Computed values

| Crystal | Symmetry | Case | experimental value | Theory | Remark | Result |
|---|---|---|---|---|---|---|
| PCl5 (phosphorus pentachloride) | P4/nmm, no. 129 | - | - | HSEsol | - | theoretical band-gap energy 2.47 eV |
| delta-SnAu | P63/mmc, no. 194 | - | formation enthalpy -31 kJ/mol (nickel arsenide structure) | OFR2 | - | formation enthalpy -0.16 eV/atom |
| TaMo2Se2Te4 | P3m1, no. 156 | - | - | vdW-DF-cx | - | average DOS within approximately ±0.2 eV of the Fermi level 0.477 states/eV per atom |
| indium lead iron chloride In2PbFeCl6 | R-3, no. 148 | -2.4% uniaxial deformation along [11-20] | - | DFT (r2SCAN) | - | highest spin magnetic moment among all atomic sites 3.451 μ_B |
| CrAs2 (chromium diarsenide) | Pnn2, no. 34 | pressure: 5 GPa | - | DFT (PBEsol) | - | total magnetic moment per atom 0.00 μ_B/atom |
| Ca4P2HBr | R-3m | - | - | PET-OMat-S+D3(BJ) (machine-learned potential) | without LO-TO splitting | highest optical phonon frequency at Γ 720 cm-1 |
| C8H4N2 | P21/c | at 4.5 GPa | - | non-SCC DFTB+LJ (tight binding) | - | effective mass of electrons 3.66 mₑ |
| CrGaB2O6 | R-3, no. 148 | - | - | hybrid DFT (HSE06) | - | total magnetic moment per atom 0.30 μ_B/atom |
| Ba3Cu4Sb4 | C2/m | at 4 GPa | - | DFT (r2SCAN) | - | distance from Sb to its farthest first-shell neighbor 2.733 Å; (V − V_0)/V_0 -6.509 % |
| Fe2TeS6 | P42/mnm, no. 136 | pressure: 15 GPa | - | DFT (r2SCAN) | - | volume 16.2 Å³/atom |
| La-Y-Rh-In compound LaYRh2In4 | C2/m, no. 12 | - | - | DFT (r2SCAN) | - | average DOS within approximately ±0.4 eV of the Fermi level 0.469 states/eV per atom |
| Sc4GeSe3 | Cmmm, no. 65 | - | - | DFT (r2SCAN) | - | average DOS within approximately ±0.2 eV of the Fermi level 0.434 states/eV per atom; polycrystalline shear modulus in the Voigt-Reuss-Hill approximation 54.47 GPa; polycrystalline Young's modulus (Hill) 134.2 GPa; ν_H 0.232; polycrystalline longitudinal sound velocity 5.630 km s⁻¹; transverse acoustic velocity v_T in polycrystalline form 3.326 km s⁻¹ |